DFT results

tetragonal iron palladium [I4_1/amd], under biaxial strain of -0.5% in the (001) plane by DFT-LDA => magnetic moment per atom 1.6 μB per atom [observed: unstrained FePd (disordered fcc, Fm-3m): saturation moment per atom = 1.5 μB (298 K, atomically disordered)]
tetragonal ordered MnCd0.5Zn0.5O2 [I-42m], cell parameters taken from Mg2CdZnO4 by DFT-LDA => magnetic moment per atom 1.2 μB per atom
Fe3Al [Fm-3m], +2% biaxial strain in the (001) plane by hybrid DFT (HSE06) => magnetic moment per atom 2.0 μB per atom [observed: unstrained Fe3Al (Fm-3m): saturation moment per atom = 1.3 μB]
cubic cobalt platinum nitride Co3PtN [Pm-3m] by BEEF-vdW => magnetic moment per atom 1.0 μB per atom